[optB88-vdW//rev-vdW-DF2] formation of Ru(CO)3* and CO* from Ru(CO)4* on the (0001) facet of Ru already carrying 3.9 CO* per nm², 1.02 nm² surface supercell (remark: the same calculation in rev-vdW-DF2 missed its lab check on clean surfaces' barriers; a ligand is bound by another atom than usual; an adsorbed state may be short-lived; the barrier may be far too high, as the top wasn't joined to the reactant; no saddle, as the path falls straight to the products): energy of the proposed path's top above the adsorbed reactant = 0.18 eV
[optB88-vdW//rev-vdW-DF2] the reaction SiH2SiH2* → 2 SiH2* on Si-terminated Mo3Si(110) precovered with 4.4 Cl per nm², 1.35 nm² cell (remark: the same calculation in rev-vdW-DF2 missed its lab check on clean surfaces' barriers; the barrier may be too high, as the path starts above the reactants' lowest state; no saddle was found on the path): energy of the proposed path's top above the adsorbed reactant = 0.52 eV, energy of the proposed path's top above the separately adsorbed products = 0.96 eV, energy of the proposed path's top less that on the clean surface, both relative to the gas = -0.35 eV
[rev-vdW-DF2] the reaction MoO2I* → MoO2* + I* on Si-terminated Mo5Si3(110) (remark: this method missed its lab check; an earlier saddle may be higher; no saddle, and the path may rise further): energy of the proposed path's top above the adsorbed reactant = 0.30 eV
[r2SCAN+rVV10//rev-vdW-DF2] the reaction Co(CO)4* → Co(CO)3* + CO* on Si-terminated CoSi2(111) precovered with 3.6 CO per nm², 1.12 nm² cell (remark: the same calculation in rev-vdW-DF2 missed its lab check on clean surfaces' barriers; the barrier may be far too high, as the top wasn't joined to the reactant; no saddle, as the path falls straight to the products): energy of the proposed path's top above the adsorbed reactant = 0.57 eV, energy of the proposed path's top relative to the gas-phase reactant = -1.32 eV
[rev-vdW-DF2] dissociation of adsorbed AlBrI3 into AlBrI2* and I* on Al-terminated ZrAl3(110) (D0₂₃ structure) (remark: this method missed its lab check; no saddle, as the path falls straight to the products): energy of the proposed path's top above the adsorbed reactant = 0.03 eV
[optB88-vdW//rev-vdW-DF2] SiH3Cl(ads) → SiH2Cl(ads) + H(ads) on iPr-amd-precovered (1.3 nm⁻²) Ni/Si-terminated NiSi(111), 1.54 nm² cell, iPr-amd: N,N'-diisopropylacetamidinate (remark: the same calculation in rev-vdW-DF2 missed its lab check on clean surfaces' barriers; an adsorbed state may be short-lived; getting through the layer probably has a higher barrier; no saddle, as the path falls straight to the products): energy of the proposed path's top above the adsorbed reactant = 0.31 eV
[RPBE//rev-vdW-DF2] OOH* dissociation to OH* + O* at the (111) surface of platinum (remark: no saddle was found on the path): energy of the proposed path's top above the adsorbed reactant = 0.01 eV
[r2SCAN+rVV10//rev-vdW-DF2] reaction Al(C2H5)2(acac)* → Al(C2H5)2* + acac* on Al/Cu-terminated η2-CuAl(001) (axes b < c < a), acac: acetylacetonate (remark: the same calculation in rev-vdW-DF2 missed its lab check; no saddle, and the path may rise further): energy of the proposed path's top above the adsorbed reactant = 1.47 eV, energy of the proposed path's top relative to the gas-phase reactant = -0.97 eV
[RPBE//rev-vdW-DF2] the reaction SiH2Br2* → SiH2Br* + Br* on Sc/Si-terminated ScSi(010) (axes c < a < b) (remark: an adsorbate has partly split; it probably has a faster way to split; no saddle was found on the path): energy of the proposed path's top above the adsorbed reactant = 0.00 eV
[rev-vdW-DF2] reaction Hf(CH3)2(Cp)* → Hf(CH3)2* + (Cp)* on Hf/N-terminated HfN(100) (remark: this method missed its lab check; a much lower path may exist; no saddle, and the path may rise further): energy of the proposed path's top above the adsorbed reactant = 2.06 eV
[rev-vdW-DF2] reaction MoH2Cp2* → MoHCp2* + H* on Mo(321) precovered with 10.8 O per nm², 1.67 nm² surface supercell (remark: this method missed its lab check on clean surfaces' barriers; an adsorbate's ring lies on the surface, and has nearly left its metal; an adsorbed state may be short-lived; it may split as it lands; no saddle, as the path falls straight to the products; the top lies below the separated reactants or products): energy of the proposed path's top above the adsorbed reactant = -0.01 eV
[r2SCAN+rVV10//rev-vdW-DF2] the reaction Al(CH3)F* → AlF* + CH3* on Rh(100) (remark: the same calculation in rev-vdW-DF2 missed its lab check; no saddle was found on the path): energy of the proposed path's top above the adsorbed reactant = 0.00 eV
[optB88-vdW//rev-vdW-DF2] Co(acac)3* → Co(acac)2* + acac* on Co(0001), acac: acetylacetonate (remark: the same calculation in rev-vdW-DF2 missed its lab check; close to its periodic image, so may depend on the cell's size; it probably has a faster way to split; no saddle, and the path may rise further): energy of the proposed path's top above the adsorbed reactant = 0.27 eV, energy of the proposed path's top relative to the gas-phase reactant = -2.28 eV